DFT results

| Crystal | Symmetry | System | Theory | Remark | Result |
|---|---|---|---|---|---|
| Ge4SSe2Te | Pm | -1% biaxial strain in the (001) plane | GW (G0W0 from PBE) | - | calculated lowest direct bandgap 0.911 eV |
| 27R-SiC | - | +1.6% [112̄0] uniaxial strain | DFT (PBEsol) | - | mean strain normal to the load axis -0.247 % |
| PtCrO₂ | C2/m | - | DFT (PBEsol) | - | average DOS within approximately ±0.4 eV of the Fermi level 0.198 states/eV per atom; maximum spin magnetic moment on a single atom 2.652 μ_B |
| ScAlN₂ | P3m1 | P = 9 GPa | DFT (PBE) | - | lattice parameter a 3.300 Å; lattice constant c 5.062 Å; volumetric mass density 3.477 g/cm³; average nearest-neighbor distance 1.923 Å; minimum distance from N to its nearest neighbors 1.866 Å; longest N bond length in the first coordination shell 2.130 Å |
| CoRuSi₂ | P4mm | - | PET-OMat-S (machine-learned potential) | - | VRH shear modulus G 74.98 GPa; E_VRH 199.7 GPa; Poisson's ratio (Voigt–Reuss–Hill average) 0.332; longitudinal sound velocity vl (polycrystalline) 6.419 km/s; polycrystalline transverse sound velocity 3.219 km/s; θD from the mean sound velocity 464.4 K |
| Sr₃RhFeO₆ | R3̄c | - | PBE+U | - | maximum spin magnetic moment on a single atom 4.210 μ_B |
| Fe₂PtNi | Cmmm | - | DFT (PBE) | - | ΔEf -0.14 eV per atom |
| Ag₃In₂Sn | P4/mmm | - | DFT (PBEsol) | without LO-TO splitting | top zone-centre optical mode 126 cm⁻¹ |
| Ag₂InN₂I | I4̄m2 | - | DFT (PBE) | - | average DOS within approximately ±0.2 eV of the Fermi level 0.319 states/eV per atom |
| CaTiNP | R3m | - | DFT (PBEsol) | - | calculated bandgap energy 0.00 eV |
| fluorite CdF₂ | - | - | PBE+D3 | - | directional harmonic mean hole mass ⟨1/mh*⟩⁻¹ 2.721 m_0 |
| ZrTi₃Si₄ | Pmm2 | - | SCAN | - | calculated bandgap energy 0.00 eV |